Calculated properties

When Cmcm HfSi2(010) on Pmmn Cu3Al(001) is calculated with r2SCAN+rVV10, the work of separation W$_{sep}$ is 3.12 J m-2, the d$_{min}$ (film–substrate) is 2.30 Å and the contact potential across the interface is -0.555 eV.
When hexagonal gallium nitride (11$\bar{2}$0) on an AlGa$_{3}$N$_{4}$(010) [wurtzite (11-20)] substrate is calculated with r2SCAN+rVV10, the work of separation W$_{sep}$ is 4.53 J m-2, the d$_{min}$ (film–substrate) is 1.89 Å and the interface dipole potential is 0.0946 eV.
We ran r2SCAN+rVV10 on titanium carbide (100) on an yttrium indium oxide (10$\bar{1}$0) substrate (remark: this method failed a lab check: work of separation) and found that its work of separation W$_{sep}$ is 1.09 J m-2.
We ran r2SCAN+rVV10 on Rb$_{2}$PtS$_{2}$(001) on a copper gallium sulfide (110) substrate and found that its work of separation W$_{sep}$ is 0.345 J m-2, its d$_{min}$ (film–substrate) is 3.23 Å and its interface dipole potential is -2.22 eV.
We ran r2SCAN+rVV10 on tetragonal germanium dioxide (100) on a TiPtGe(110) substrate and found that its work of separation W$_{sep}$ is 2.45 J m-2, its d$_{min}$ (film–substrate) is 1.79 Å and its interface dipole potential is 1.79 eV.
When Fd-3m ZrW2(111) on P6/mmm NbAu2(10-10) is calculated with r2SCAN+rVV10, the work of separation W$_{sep}$ is 5.75 J m-2, the d$_{min}$ (film–substrate) is 2.37 Å and the contact potential across the interface is 0.924 eV.
When copper aluminum disulfide (101) on a Cs$_{2}$HgO$_{2}$(110) substrate is calculated with r2SCAN+rVV10, the work of separation W$_{sep}$ is 0.716 J m-2, the d$_{min}$ (film–substrate) is 1.72 Å and the interface dipole potential is 1.78 eV.
When lanthanum oxybromide (001) on a germanium(110) substrate, lattice match 3 is calculated with r2SCAN+rVV10, the work of separation W$_{sep}$ is 0.246 J m-2, the d$_{min}$ (film–substrate) is 3.21 Å and the interface dipole potential is -0.141 eV.